First-principles data

crystal & case & theory & remark & 200 eV total electron ionisation (EI) cross-section [Å²] & 500 eV total electron ionisation (EI) cross-section [Å²] & 1000 eV total electron ionisation (EI) cross-section [Å²] \\
\hline
gaseous c-C4F8 & name: octafluorocyclobutane & binary-encounter-Bethe (BEB) theory on G0W0 levels//ωB97X-D3(BJ) & not checked against measurements & 13.7 & 9.18 & 5.88 \\
gaseous NbF2Cl3 & name: trichlorodifluoroniobium & binary-encounter-Bethe (BEB) theory on G0W0 levels//ωB97X-D3(BJ) & not checked against measurements & 12.8 & 7.73 & 4.74 \\